{"compound": "orthorhombic AlGe3O8(110) slab", "space_group": "Cmmm", "method": "r²SCAN+rVV10", "surface energy γ [J/m^2]": 1.59}
{"compound": "triclinic TeSe5(2-10) slab", "space_group": "P1", "method": "r²SCAN+rVV10", "surface energy γ [J/m^2]": 0.25}
{"compound": "monoclinic WNiB2(11-2) slab", "space_group": "C2/m", "system": "no spin", "method": "r²SCAN", "surface energy γ [J/m^2]": 2.32}
{"compound": "tetragonal RhGa5(001) slab", "space_group": "I4/mcm", "method": "r²SCAN", "surface energy γ [J/m^2]": 0.93}
{"compound": "beta-copper(I) aluminate(001) slab", "method": "r²SCAN", "remark": "may be polar", "surface energy γ [J/m^2]": 1.26}
{"compound": "trigonal Ti3Ag5Au2C2(0001) slab", "space_group": "P-3m1", "method": "r²SCAN", "surface energy γ [J/m^2]": 0.89}
{"compound": "monoclinic PtPSCl(110) slab", "space_group": "Pc", "method": "r²SCAN", "surface energy γ [J/m^2]": 0.55}
{"compound": "tetragonal Co4PtGa5(201) slab", "space_group": "P4/m", "method": "r²SCAN", "surface energy γ [J/m^2]": 1.57}